Q: What does PBEsol give for ordered Sr$_{0.5}$Ba$_{0.5}$F$_2$ [R$\bar{3}$m]?
A: The elastic constant C33 is 107.9 GPa, the elastic constant C44 is 30.65 GPa, the Poisson's ratio (Hill average) is 0.314, the longitudinal speed of sound in a polycrystal is 4.729 km/s, the transverse speed of sound in a polycrystal is 2.464 km/s and the elastic Debye temperature is 315.6 K.

Task: estimate the PBEsol result for BaRuRhP$_2$ [I$\bar{4}$m2].
Answer: elastic constant C33 120.5 GPa, elastic constant C44 35.23 GPa, Poisson's ratio (Hill average) 0.264, longitudinal speed of sound in a polycrystal 5.041 km/s, transverse speed of sound in a polycrystal 2.856 km/s and elastic Debye temperature 352.5 K

Task: estimate the PBEsol result for ordered Mg$_{0.5}$Cd$_{0.5}$Se [I$\bar{4}$2d].
Answer: elastic constant C33 61.94 GPa, elastic constant C44 21.90 GPa, Poisson's ratio (Hill average) 0.362, longitudinal speed of sound in a polycrystal 3.933 km/s, transverse speed of sound in a polycrystal 1.827 km/s and elastic Debye temperature 203.8 K

Q: What does PBEsol give for CaPtNiSi2 [I-4m2]?
A: The elastic constant C33 is 211.1 GPa, the elastic constant C44 is 67.31 GPa, the Poisson's ratio (Hill average) is 0.326, the longitudinal speed of sound in a polycrystal is 5.097 km/s, the transverse speed of sound in a polycrystal is 2.592 km/s and the elastic Debye temperature is 342.9 K.

Q: What does HSE06+D3(BJ) give for NbMoS$_3$Se [P3m1]?
A: The elastic constant C33 is 89.40 GPa, the elastic constant C44 is 18.73 GPa and the Poisson's ratio (Hill average) is 0.237.

Q: What does r2SCAN give for BaSr$_4$Ca [P4/mmm]?
A: The elastic constant C33 is 15.68 GPa, the elastic constant C44 is 11.77 GPa and the Poisson's ratio (Hill average) is 0.294.

Q: What does LDA give for SrPdP [I4$_1$md]?
A: The elastic constant C33 is 178.8 GPa, the elastic constant C44 is 41.63 GPa, the Poisson's ratio (Hill average) is 0.313, the longitudinal speed of sound in a polycrystal is 4.917 km/s, the transverse speed of sound in a polycrystal is 2.566 km/s and the elastic Debye temperature is 311.5 K.

Task: estimate the PBEsol result for Ti2WRh3 [P4/mmm].
Answer: elastic constant C33 352.4 GPa, elastic constant C44 86.61 GPa, Drude plasma energy (mean over directions) 6.093 eV, Drude plasma energy (in the basal plane) 6.060 eV, Drude plasma energy (along c) 6.159 eV and resistivity times mean free path, ρλ (mean over directions) 6.800 10⁻¹⁶ Ω m²

Task: estimate the HSE06 result for Nb3Ru4Cu [I4/mmm].
Answer: elastic constant C33 406.0 GPa, elastic constant C44 122.8 GPa, Poisson's ratio (Hill average) 0.291, longitudinal speed of sound in a polycrystal 6.355 km/s, transverse speed of sound in a polycrystal 3.450 km/s and elastic Debye temperature 466.1 K

Q: What does PBEsol give for NbMoN [P4/nmm]?
A: The elastic constant C33 is 552.1 GPa, the elastic constant C44 is 136.2 GPa, the Poisson's ratio (Hill average) is 0.265, the longitudinal speed of sound in a polycrystal is 7.679 km/s, the transverse speed of sound in a polycrystal is 4.345 km/s and the elastic Debye temperature is 625.4 K.

Task: estimate the PBEsol result for HfAgZn [P4/nmm].
Answer: elastic constant C33 139.4 GPa, elastic constant C44 77.71 GPa, Drude plasma energy (mean over directions) 4.625 eV, Drude plasma energy (in the basal plane) 4.670 eV, Drude plasma energy (along c) 4.534 eV and resistivity times mean free path, ρλ (mean over directions) 13.35 10⁻¹⁶ Ω m²

Task: estimate the HSE06 result for Mg2NbPd3 [P4/mmm].
Answer: elastic constant C33 165.6 GPa, elastic constant C44 79.91 GPa, Poisson's ratio (Hill average) 0.289, longitudinal speed of sound in a polycrystal 5.105 km/s, transverse speed of sound in a polycrystal 2.782 km/s and elastic Debye temperature 368.7 K

Q: What does PBEsol give for NbV$_2$C$_2$ [R$\bar{3}$m]?
A: The elastic constant C33 is 434.5 GPa, the elastic constant C44 is 102.5 GPa, the Poisson's ratio (Hill average) is 0.265, the longitudinal speed of sound in a polycrystal is 8.038 km/s, the transverse speed of sound in a polycrystal is 4.543 km/s and the elastic Debye temperature is 678.4 K.

Task: estimate the PBEsol result for NaAgF$_2$ [P6$_3$/mmc].
Answer: elastic constant C33 108.6 GPa, elastic constant C44 9.37 GPa, Poisson's ratio (Hill average) 0.396, longitudinal speed of sound in a polycrystal 3.882 km/s, transverse speed of sound in a polycrystal 1.613 km/s and elastic Debye temperature 230.2 K

Q: What does r2SCAN give for CoIn2 [I4/mcm] (remark: doubtful)?
A: The elastic constant C33 is 232.0 GPa, the elastic constant C44 is 40.54 GPa, the Poisson's ratio (Hill average) is 0.276, the longitudinal speed of sound in a polycrystal is 4.548 km/s, the transverse speed of sound in a polycrystal is 2.530 km/s and the elastic Debye temperature is 313.2 K.

Q: What does PBEsol give for NaLiSe [P4/nmm]?
A: The elastic constant C33 is 55.31 GPa, the elastic constant C44 is 20.36 GPa, the Poisson's ratio (Hill average) is 0.233, the longitudinal speed of sound in a polycrystal is 4.391 km/s, the transverse speed of sound in a polycrystal is 2.591 km/s and the elastic Debye temperature is 316.4 K.

Q: What does PBEsol give for TaAu2Cu [P4mm]?
A: The elastic constant C33 is 215.2 GPa, the elastic constant C44 is 72.80 GPa, the Drude plasma energy (mean over directions) is 6.003 eV, the Drude plasma energy (in the basal plane) is 6.665 eV, the Drude plasma energy (along c) is 4.390 eV and the resistivity times mean free path, ρλ (mean over directions) is 8.726 10⁻¹⁶ Ω m².

Q: What does PBEsol give for In2Al4P5Bi [P3m1]?
A: The elastic constant C33 is 132.7 GPa, the elastic constant C44 is 26.80 GPa, the Poisson's ratio (Hill average) is 0.306, the longitudinal speed of sound in a polycrystal is 5.164 km/s, the transverse speed of sound in a polycrystal is 2.732 km/s and the elastic Debye temperature is 316.6 K.

Q: What does PBEsol give for ZrTi2MoGe2 [P4mm]?
A: The elastic constant C33 is 308.4 GPa, the elastic constant C44 is 74.08 GPa, the Drude plasma energy (mean over directions) is 3.677 eV, the Drude plasma energy (in the basal plane) is 4.142 eV, the Drude plasma energy (along c) is 2.499 eV and the resistivity times mean free path, ρλ (mean over directions) is 13.70 10⁻¹⁶ Ω m².

Q: What does rVV10 give for Pb6SSeTe4 [P3m1]?
A: The elastic constant C33 is 62.68 GPa, the elastic constant C44 is 39.79 GPa, the Poisson's ratio (Hill average) is 0.261 and the hole mass (harmonic mean over directions) is 0.152 m_e.

Task: estimate the HISS result for K2CrH5 [P4/mmm] (remark: not the ground state).
Answer: elastic constant C33 72.56 GPa, elastic constant C44 14.77 GPa, highest zone-centre vibration of the computed cell 1585 cm⁻¹, largest spin moment on one atom 2.401 μB, Poisson's ratio (Hill average) 0.219 and longitudinal speed of sound in a polycrystal 4.902 km/s

Q: What does PBEsol give for CrNbWN$_3$ [P3m1] (remark: not the ground state; doubtful)?
A: The elastic constant C33 is 789.0 GPa, the elastic constant C44 is 140.1 GPa, the Poisson's ratio (Hill average) is 0.268, the longitudinal speed of sound in a polycrystal is 7.620 km/s, the transverse speed of sound in a polycrystal is 4.288 km/s and the elastic Debye temperature is 668.2 K.

Q: What does PBEsol give for Ta$_2$Co$_3$Cu [R$\bar{3}$m]?
A: The elastic constant C33 is 449.4 GPa, the elastic constant C44 is 101.9 GPa, the Poisson's ratio (Hill average) is 0.295, the longitudinal speed of sound in a polycrystal is 5.603 km/s, the transverse speed of sound in a polycrystal is 3.019 km/s and the elastic Debye temperature is 433.1 K.

Q: What does PBEsol give for Ba$_3$PbSn$_2$O$_9$ [P$\bar{3}$m1]?
A: The elastic constant C33 is 242.8 GPa, the elastic constant C44 is 88.70 GPa, the Poisson's ratio (Hill average) is 0.243, the longitudinal speed of sound in a polycrystal is 5.735 km/s, the transverse speed of sound in a polycrystal is 3.341 km/s and the elastic Debye temperature is 452.1 K.